- Mo₄RuSi₃(001) surface (I4/mcm): r²SCAN surface energy 2.28 J/m²
- TiPdPb(310) surface (I4̄c2): r²SCAN (remark: perhaps lowered by a distortion) surface energy 1.12 J/m²
- WSe2 (P63mc), (10-10) surface: r²SCAN+rVV10 surface energy 1.65 J/m²
- In₅F₁₂(100) surface (Im3̄): r²SCAN+rVV10 surface energy 0.32 J/m²
- V₂NH(011̄1) surface (P3̄m1), another cut: GGA-PBEsol surface energy 1.16 J/m²
- SiPF₇(011) surface (P1): r²SCAN+rVV10 surface energy 0.11 J/m²
- Cs5SiBiAs2 (P21/m), (001) surface: r²SCAN (remark: perhaps lowered by a distortion) surface energy 0.15 J/m²
- CoGa2S4 (I-4), (100) surface: r²SCAN surface energy 0.68 J/m²
- Ba2InTaO6 (Fm-3m), (110) surface: r²SCAN surface energy 1.44 J/m²
- ScZrTc₄(112̄2) surface (P6₃mc): r²SCAN surface energy 2.59 J/m²
- 4H-Ge (P63/mmc), (11-20) surface: r²SCAN surface energy 1.11 J/m²; vs experiment: Ge (Fd-3m): surface energy 1.06 J/m² ({111} implied)
- Ag3Au3Ge10P12 (R3m), (40-41) surface: r²SCAN+rVV10 (remark: may be polar) surface energy 1.03 J/m²
- AcSn₃(111) surface (Pm3̄m): DFT-LDA surface energy 0.64 J/m²
- Sc3CS2 (C2/m), (10-1) surface: r²SCAN surface energy 0.87 J/m²
- Zr₂V₃Al(202̄3) surface (P6₃/mmc): r²SCAN surface energy 2.05 J/m²
- LiMgB₃C₃(0001) surface (P6₃22): r²SCAN surface energy 1.35 J/m²
- Na₂IrTaO₆(001) surface (P2₁/c): r²SCAN surface energy 1.20 J/m²
- BaPbLuTaO₆(112̄3) surface (R3): r²SCAN surface energy 1.26 J/m²
- MgHgZnP₂(112) surface (I4₁/acd): r²SCAN surface energy 0.45 J/m²
- Ta₂W₃Si₁₀(112̄) surface (C2/m): r²SCAN surface energy 2.44 J/m²
- LaDyTi₂O₅S₂(001) surface (I4mm): r²SCAN surface energy 0.32 J/m²
- Mg₄P₆N₁₂Te(101̄) surface (P1): r²SCAN (remark: may be polar) surface energy 1.56 J/m²
- HfZr₃N₄(100) surface (Pm3̄m): r²SCAN surface energy 1.61 J/m²
- SrMnBiH(103) surface (P4/nmm): r²SCAN (remark: may be polar) surface energy 0.69 J/m²